compound  method  remark  result  lab value
SrTiO3–YInO3 heterointerface (substrate: YInO3(001))  a dielectric-dependent hybrid with spin–orbit coupling  -  hole barrier from the first layer into the second 0.229 eV; theoretical first layer's gap 3.34 eV; theoretical second layer's gap 4.80 eV  -
Zn0.375Cd0.625S0.0625Se0.9375–AlAsSb (50% Sb) heterointerface (substrate: InP(110))  HSE06 with spin–orbit coupling  -  hole barrier from the first layer into the second -1.00 eV; theoretical first layer's gap 1.66 eV; theoretical second layer's gap 1.52 eV  -
SrZrO3/BiScO3 on LaInO3(001)  a dielectric-dependent hybrid with spin–orbit coupling  -  hole barrier from the first layer into the second -1.07 eV; theoretical first layer's gap 5.92 eV; theoretical second layer's gap 3.42 eV  -
GaN–AlN heterointerface (substrate: GaN(0001))  HSE06 with spin–orbit coupling  this method failed a lab check: barrier for holes  hole barrier from the first layer into the second 0.494 eV  the interface of AlN with GaN: valence band offset = 0.7 eV (in size, XPS)
AlGaN (18.75% Al)–AlGaN (37.5% Al) heterointerface (substrate: Al0.1875Ga0.8125N(0001))  HSE06 with spin–orbit coupling  this method failed a lab check: barrier for holes  hole barrier from the first layer into the second 0.150 eV  -
InGaN (31.25% In)–InGaN (18.75% In) heterointerface (substrate: ZnO(0001))  HSE06 with spin–orbit coupling  this method failed a lab check: barrier for holes  hole barrier from the first layer into the second 0.142 eV  -
Al0.625Ga0.375N/In0.125Ga0.875N on GaN(0001)  HSE06 with spin–orbit coupling  this method failed a lab check: barrier for holes  hole barrier from the first layer into the second -0.500 eV  -
β-Al0.5In0.5GaO3–β-Ga2O3 heterointerface (substrate: β-Al0.5In0.5GaO3(001))  a dielectric-dependent hybrid with spin–orbit coupling  this method failed a lab check: barrier for holes  hole barrier from the first layer into the second 0.122 eV  -
LaAl0.5Lu0.5O3–Ba0.5Sr0.5Zr0.75Sn0.25O3 heterointerface (substrate: SrHf0.75Ti0.25O3(001))  a dielectric-dependent hybrid with spin–orbit coupling  -  hole barrier from the first layer into the second 0.889 eV; theoretical first layer's gap 6.42 eV; theoretical second layer's gap 6.15 eV  -
MgZnO (18.75% Mg)–ZnO heterointerface (substrate: GaN(10−10))  HSE06 with spin–orbit coupling  this method failed a lab check: barrier for holes  hole barrier from the first layer into the second -0.139 eV  -
β-Al1.25In0.25Ga0.5O3–β-AlGaO3 heterointerface (substrate: β-Ga2O3(001))  a dielectric-dependent hybrid with spin–orbit coupling  this method failed a lab check: barrier for holes  hole barrier from the first layer into the second -0.105 eV  -
KTa0.5Sb0.5O3/Sr0.5Pb0.5TiO3 on KTa0.5Sb0.5O3(001)  a dielectric-dependent hybrid with spin–orbit coupling  -  hole barrier from the first layer into the second -1.41 eV; theoretical first layer's gap 5.05 eV; theoretical second layer's gap 2.70 eV  -
β-Al0.5In0.25Ga1.25O3/β-Al0.5Ga1.5O3 on β-Al0.75Ga1.25O3(−201)  a dielectric-dependent hybrid with spin–orbit coupling  this method failed a lab check: barrier for holes  hole barrier from the first layer into the second 0.261 eV  -
ZnSeTe (31.25% Te)–In0.625Al0.1875Ga0.1875P heterointerface (substrate: Zn0.5Mg0.5Se(110))  HSE06 with spin–orbit coupling  -  hole barrier from the first layer into the second 0.0247 eV; theoretical first layer's gap 1.86 eV; theoretical second layer's gap 1.80 eV  -
InP/Al0.625Ga0.375As0.8125Sb0.1875 on InP(001)  HSE06 with spin–orbit coupling  -  hole barrier from the first layer into the second -0.420 eV; theoretical first layer's gap 1.38 eV  -
LaInO3–LaScO3 heterointerface (substrate: SrSnO3(001))  a dielectric-dependent hybrid with spin–orbit coupling  -  hole barrier from the first layer into the second 0.199 eV; theoretical first layer's gap 4.89 eV; theoretical second layer's gap 6.17 eV  -
β-AlIn0.5Ga0.5O3–β-(Al0.125Ga0.875)2O3 heterointerface (substrate: β-In0.25Ga1.75O3(010))  a dielectric-dependent hybrid with spin–orbit coupling  this method failed a lab check: barrier for holes  hole barrier from the first layer into the second -0.123 eV  -
Ge–ZnMgS (12.5% Zn) heterointerface (substrate: Ge(110))  HSE06 with spin–orbit coupling  -  hole barrier from the first layer into the second 3.08 eV; theoretical first layer's gap 0.716 eV; theoretical second layer's gap 4.23 eV  -
CaZrO3/Ca0.5Pb0.5SnO3 on Ca0.5Pb0.5SnO3(001)  a dielectric-dependent hybrid with spin–orbit coupling  -  hole barrier from the first layer into the second -1.15 eV; theoretical first layer's gap 6.15 eV; theoretical second layer's gap 3.34 eV  -
BaSnO3–SrHf0.75Sn0.25O3 heterointerface (substrate: Ba0.5Pb0.5SnO3(001))  a dielectric-dependent hybrid with spin–orbit coupling  -  hole barrier from the first layer into the second 0.0404 eV; theoretical first layer's gap 3.18 eV; theoretical second layer's gap 6.57 eV  -
SrZr0.25Ti0.75O3–K0.5Ag0.5NbO3 heterointerface (substrate: SrTiO3(001))  a dielectric-dependent hybrid with spin–orbit coupling  -  hole barrier from the first layer into the second -0.543 eV; theoretical first layer's gap 3.74 eV; theoretical second layer's gap 2.59 eV  -
Y0.5Bi0.5ScO3–Ba0.5Ca0.5Zr0.25Hf0.75O3 heterointerface (substrate: SrZr0.75Sn0.25O3(001))  a dielectric-dependent hybrid with spin–orbit coupling  -  hole barrier from the first layer into the second 1.24 eV; theoretical first layer's gap 4.11 eV; theoretical second layer's gap 5.91 eV  -
SrZr0.25Sn0.75O3–Ba0.5Pb0.5TiO3 heterointerface (substrate: Ba0.5Pb0.5TiO3(001))  a dielectric-dependent hybrid with spin–orbit coupling  -  hole barrier from the first layer into the second -1.58 eV; theoretical first layer's gap 5.67 eV; theoretical second layer's gap 2.55 eV  -
PbTiO3–Ba0.5Sr0.5TiO3 heterointerface (substrate: KTaO3(001))  a dielectric-dependent hybrid with spin–orbit coupling  -  hole barrier from the first layer into the second 0.834 eV; theoretical first layer's gap 2.37 eV; theoretical second layer's gap 3.22 eV  -
In0.9375Al0.0625As0.875Sb0.125–In0.6875Al0.0625Ga0.25As0.75Sb0.25 heterointerface (substrate: In0.8125Ga0.1875As(001))  HSE06 with spin–orbit coupling  -  hole barrier from the first layer into the second -0.0524 eV; theoretical first layer's gap 0.256 eV  -
Hg0.125Zn0.875Se0.9375Te0.0625–Ge heterointerface (substrate: GaAs(110))  HSE06 with spin–orbit coupling  -  hole barrier from the first layer into the second -1.12 eV; theoretical first layer's gap 1.75 eV; theoretical second layer's gap 0.711 eV  -
β-Al0.5In0.25Ga1.25O3–β-(Al0.75Ga0.25)2O3 heterointerface (substrate: β-Al0.5Ga1.5O3(−201))  a dielectric-dependent hybrid with spin–orbit coupling  this method failed a lab check: barrier for holes  hole barrier from the first layer into the second 0.586 eV  -
LaLuO3–SrSnO3 heterointerface (substrate: BaSn0.75Ti0.25O3(001))  a dielectric-dependent hybrid with spin–orbit coupling  -  hole barrier from the first layer into the second 0.959 eV; theoretical first layer's gap 6.59 eV; theoretical second layer's gap 4.07 eV  -
NaTaO3–AgTa0.5Nb0.5O3 heterointerface (substrate: SrTiO3(001))  a dielectric-dependent hybrid with spin–orbit coupling  -  hole barrier from the first layer into the second -1.11 eV; theoretical first layer's gap 4.45 eV; theoretical second layer's gap 2.64 eV  -
β-Al1.5In0.25Ga0.25O3–β-(Al0.25Ga0.75)2O3 heterointerface (substrate: β-(Al0.25Ga0.75)2O3(001))  a dielectric-dependent hybrid with spin–orbit coupling  this method failed a lab check: barrier for holes  hole barrier from the first layer into the second -0.289 eV  -
La0.5Bi0.5Al0.75Sc0.25O3–LaAlO3 heterointerface (substrate: La0.5Bi0.5Al0.75Sc0.25O3(001))  a dielectric-dependent hybrid with spin–orbit coupling  -  hole barrier from the first layer into the second 0.293 eV; theoretical first layer's gap 3.94 eV; theoretical second layer's gap 5.49 eV  -
β-Al0.25In0.25Ga1.5O3–β-(Al0.75In0.25)2O3 heterointerface (substrate: β-Al0.25In0.25Ga1.5O3(−201))  a dielectric-dependent hybrid with spin–orbit coupling  this method failed a lab check: barrier for holes  hole barrier from the first layer into the second 0.216 eV  -